First-principles data

| crystal | case | method | remark | result |
|---|---|---|---|---|
| EtOH adsorbed on AlN(0001), with three F for every four top Al atoms | associative (non-dissociative) adsorption at 1.00 nm⁻² | rev-vdW-DF2//r2SCAN+rVV10 | not checked against measurements; the slab has an unscreened polarization field; a bond of the surface opens | binding energy to the surface (negative if bound) -2.32 eV |
| MeCpH adsorbed on Hf/N-terminated HfN(100) | MeCpH: 1-methylcyclopentadiene | rev-vdW-DF2 | this method missed its lab check | ΔE_ads (negative for stable adsorption) -1.66 eV; energy of formation from CH4(g) and H2(g) 4.81 eV |
| O3 on the GaN(10-10) surface, terminated by F on the outermost Ga and H on the outermost N, one per atom | associative (non-dissociative) adsorption at 1.01 nm⁻² | r2SCAN+rVV10 | not checked against measurements | binding energy to the surface (negative if bound) -0.46 eV |
| NH-precovered Ru(0001) (7.9 NH per nm²) with adsorbed RuF5 | 1.02 nm² surface supercell | optB88-vdW//rev-vdW-DF2 | the same calculation in rev-vdW-DF2 missed its lab check on clean surfaces; the layer rearranges into a higher form than its reference, and a lower one may exist | ΔE_ads (negative for stable adsorption) -4.30 eV; shift in adsorption energy vs. the clean surface (positive if weaker) 0.21 eV |
| SiH3Cl on Si-terminated NbSi2(10-12) with 6.5 Br atoms per nm² preadsorbed | 1.53 nm² surface supercell | optB88-vdW//rev-vdW-DF2 | the same calculation in rev-vdW-DF2 missed its lab check on clean surfaces; the surface itself rearranges | ΔE_ads (negative for stable adsorption) -0.38 eV |
| Al(dmap)Cl2 adsorbed on Al-terminated NiAl(100) | dmap: 1-dimethylamino-2-propoxide | RPBE//rev-vdW-DF2 | the same calculation in rev-vdW-DF2 missed its lab check | ΔE_ads (negative for stable adsorption) -1.01 eV; formation energy, reference states Al(s), CH4(g), H2O(g), NH3(g), HCl(g) and H2(g) 1.09 eV |
| CH3OH adsorbed on Rh(111) with an F precoverage of 9.9 nm⁻² | 1.01 nm² surface supercell | optB88-vdW//rev-vdW-DF2 | the same calculation in rev-vdW-DF2 missed its lab check on clean surfaces | ΔE_ads (negative for stable adsorption) -1.67 eV; shift in adsorption energy vs. the clean surface (positive if weaker) -0.97 eV |
| Ni(CH2CHCH2)2 adsorbed on Si-terminated NiSi2(111) precovered with 5.2 CH2CHCH2 per nm² | 1.15 nm² cell | optB88-vdW//rev-vdW-DF2 | the same calculation in rev-vdW-DF2 missed its lab check on clean surfaces; the surface itself rearranges; it may split as it lands; the layer has a lower arrangement that the search missed; the search may have missed a lower arrangement of the layer | ΔE_ads (negative for stable adsorption) -0.80 eV |
| Cl adatom on Si-precovered (8.9 per nm²), Si-terminated Mo3Si(110) | 1.35 nm² surface supercell | r2SCAN+rVV10//rev-vdW-DF2 | the same calculation in rev-vdW-DF2 missed its lab check on clean surfaces | ΔE_ads (negative for stable adsorption) -3.67 eV; shift in adsorption energy vs. the clean surface (positive if weaker) -0.32 eV |
| Hhfac adsorbed on Al/Cu-terminated θ-CuAl2(101) | Hhfac: hexafluoroacetylacetone (enol) | RPBE//rev-vdW-DF2 | the same calculation in rev-vdW-DF2 missed its lab check | ΔE_ads (negative for stable adsorption) -0.43 eV; formation energy relative to H2O(g), CH4(g), HF(g) and H2(g) 10.90 eV |
| EtOH adsorbed on Pt(111), with a quarter layer of O in fcc hollows (2×2) | coverage 0.94 per nm², intact | rev-vdW-DF2 | not checked against measurements | binding energy to the surface (negative if bound) -0.71 eV |
| SiF4 adsorbed on fluorinated anatase TiO2(101), with 5.2 terminal F and 5.2 bridging F per nm² | associative (non-dissociative) adsorption at 0.86 nm⁻² | ωB97M-V//r2SCAN+rVV10 | not checked against measurements | binding energy to the surface (negative if bound) -0.26 eV |
| Mo(CO)6 on the Si(100)-(2×1):F surface, one F on every dimer atom | associative (non-dissociative) adsorption at 0.85 nm⁻² | RPBE-D3//r2SCAN+rVV10 | not checked against measurements | binding energy to the surface (negative if bound) -0.45 eV |
| Mo(C6H6)2 on Si-terminated tetragonal MoSi2(112) in the presence of preadsorbed hydrogen (4.8 × 10¹⁴ atoms/cm²) | 1.65 nm² surface supercell | RPBE//rev-vdW-DF2 | the same calculation in rev-vdW-DF2 missed its lab check on clean surfaces | ΔE_ads (negative for stable adsorption) -0.08 eV; shift in adsorption energy vs. the clean surface (positive if weaker) -0.26 eV |
| Al-terminated Al3Ti(110) with 15.0 F per nm² preadsorbed plus a further adsorbed F atom | 1.4 nm² surface supercell | RPBE//rev-vdW-DF2 | the same calculation in rev-vdW-DF2 missed its lab check on clean surfaces; the surface itself rearranges; the layer rearranges into a higher form than its reference, and a lower one may exist; an adsorbed state may be short-lived; the layer has a lower arrangement that the search missed; may include a further rebuilding of the surface | ΔE_ads (negative for stable adsorption) -4.52 eV; shift in adsorption energy vs. the clean surface (positive if weaker) 0.41 eV |
| N2O on an a-HfO2 slab with a surface density of 6.7 F per nm² | associative (non-dissociative) adsorption at 0.84 nm⁻² | r2SCAN+rVV10 | not checked against measurements; one small patch, and a learned potential made the glass; the surface is metastable, as it has a lower form | binding energy to the surface (negative if bound) -0.60 eV |